Computed values

Crystal, Symmetry, Case, Theory, Remark, Result
F_O defect in a-In-Ga-Zn-O with a cation ratio of In:Ga:Zn = 1:3:2, -, "fourfold O site in the pristine host, with Ga at 1.89 Å and Zn at 1.99, 1.99 and 2.00 Å", r²SCAN, "a learned potential made the glass; not checked against measurements; one site in one model; the ion has left its site, so it's more like an interstitial near a neutral vacancy; includes a lasting rearrangement of the glass", transition level below conduction band (+1/-1) -0.82 eV
Rh(CH₂CHCH₂)(CO)₂ + HCOOH → Rh(HCOO)(CO)₂ + CH₃CHCH₂ (gas-phase protonolysis), -, -, ωB97X-D3(BJ), -, Rh-O distance (new bond in the first product) 2.11 Å; Rh-O Mayer bond order (new bond in the first product) 0.84; Hirshfeld charge on the Rh in the first product 0.28 e; H-C distance (new bond in the second product) 1.10 Å; H-C Mayer bond order (new bond in the second product) 0.96
dissociation of an isolated CrO₂F₂ molecule into CrOF₂ and O⁻ upon capture of a free electron, -, -, r2SCAN-D4//ωB97X-D3(BJ), not checked against measurements; the double hybrid and the other functionals disagree, thermochemical threshold energy at 0 K 3.29 eV
amorphous InGaZnO₄ with a low mass density of 4.75 g cm⁻³, -, "Ga atom (neighbours O at 1.82, 1.82, 1.85 and 1.90 Å; nearest metal Zn at 3.25 Å; 3.27 Å from the defect) at interstitial H (charge +1; as a hydroxyl; nearest metals Ga at 2.5 Å, Ga at 2.7 Å, In at 2.8 Å, Ga at 3.3 Å and Ga at 3.9 Å)", HSE06 ΔSCF on r2SCAN geometries, "not checked against measurements; a learned potential made the glass; includes a lasting rearrangement of the glass; without the cell's charged background, about 0.2 eV higher per unit of positive charge", core-level Ga 2p binding-energy shift (relative to its element's mean in the defect-free film) -0.30 eV
amorphous HfO2 with 6.7 OH per nm², -, "reaction O-H* + MoO2Cl2 → O-MoO2Cl* + HCl at a full inhibitor layer of aniline (bound by aniline + OH* → C6H6N* + H2O; 4.2 per nm²), less one molecule per cell,, 1.19 nm² cell", HSE06-D3(BJ)//r2SCAN+rVV10, not checked against measurements; a higher saddle may lie on the way; one patch of a glass that a learned potential made, "transition-state energy (relative to the separated reactants) -0.01 eV; activation barrier (from the adsorbed state) 1.28 eV; shift of the transition-state energy by the inhibitor (inhibited less uninhibited surface, each at its best site) 1.15 eV"
"H abstraction from adsorbed AlH₂(N(CH₃)₃), giving AlH(N(CH₃)₃)* + H*, on Ir(111)", -, -, harmonic transition-state theory on r2SCAN+rVV10//rev-vdW-DF2, the same calculation in rev-vdW-DF2 missed its lab check on barriers; a bond is so stretched that an adsorbate may be little more than its pieces, "log10 of the backward rate constant in s⁻¹ (300 °C, per site at unit coverages) 12.1"
single gas-phase pair of neutral N and Kr atoms, -, "collision treated classically, repulsive wall only, lowest state found, as a function of relative translational energy", scalar-relativistic CCSD(T), not checked against measurements, momentum-transfer cross section (at 100 eV) 2.60 Å²; momentum-transfer cross section (at 300 eV) 1.51 Å²
ZrCuSi2, P4/nmm, r2SCAN structure, r2SCAN + Boltzmann transport with a constant mean free path, not checked against measurements, "transverse orbital magnetoresistance Δρ/ρ (averaged over three axes, with field times mean free path at 100 T nm) 2.2 %; transverse orbital magnetoresistance Δρ/ρ (averaged over three axes, with field times mean free path at 1000 T nm) 51 %; longitudinal orbital magnetoresistance Δρ/ρ (averaged over three axes, with field times mean free path at 100 T nm) 1.1 %; longitudinal orbital magnetoresistance Δρ/ρ (averaged over three axes, with field times mean free path at 1000 T nm) 17 %"
the product complex of the gas-phase ligand exchange WOF4 + AlH3 → WH(O)F3 + AlH2F, -, singlet, PW6B95-D3(BJ)//ωB97X-D3(BJ) (ωB97X-V for some structures), not checked against measurements, enthalpy at 298 K relative to the separated reactants -165.7 kJ/mol
non-crystalline Si₃N₄ with 4.3 surface NH₂ and 4.3 surface NH per square nanometer, -, "reaction N-H* + TiBr4 → N-TiBr3* + HBr, 1.16 nm² periodic slab, gas held at 10 Pa", transition-state theory on optB88-vdW//r2SCAN+rVV10, r2SCAN+rVV10 missed its lab check on sticking probabilities; its edge-sharing tetrahedra may be unusually reactive; one patch of a glass that a learned potential made; the adsorbed by-product has given its proton to another atom; the saddle may be that of another motion; the slab has a lower form, log10 of the reverse rate constant in s⁻¹ (250 °C) 8.6
bare tungsten(110), -, "reaction MoO2Cl2 → MoO2Cl* + Cl* at a full inhibitor layer of 3-hexyne (bound by hexyne → C6H9* + ½ H2; 3.4 per nm²), 1.48 nm² of surface per supercell", optB88-vdW//r2SCAN+rVV10, not checked against measurements, reaction energy (from the separated reactants to the adsorbed products) -1.34 eV
gaseous zirconium tetrabromide (ZrBr4), -, "Zr atom (bonded to 4 Br), free molecule", r2SCAN+rVV10, -, bond length Zr-Br 2.47 Å